Computed values

H-covered Si(111) (one H on each first-layer Si) after incorporating 3.5 HF units per nm² of surface, recoil ejection of SiF3 from the surface, one run with SiF₃ recoiling as a unit at an initial 4.498 eV along the outward normal, bound to the surface by 1 Si–Si bond, its Si starting 0.93 Å below the uppermost atom, 1.15 nm² supercell at 0 K
functional: r2SCAN molecular dynamics
maximum attractive force on the departing SiF₃: 2.30 eV/Å
vertical displacement of SiF₃ at maximum force: 0.63 Å
polar ejection angle θ of SiF₃ at the moment of escape: 4 °
lateral kinetic energy of SiF₃ as it clears the surface: 0.00 eV
rotational and vibrational kinetic energy of SiF₃ on leaving the surface: 0.03 eV
kinetic energy of the substrate when the SiF₃ group clears the surface: 0.68 eV